Simulation summary

With isotropic Eliashberg theory in r²SCAN, we obtain for NiPtSi2 [P21/m] a superconducting temperature by isotropic Eliashberg theory in r2SCAN of 0.5 K.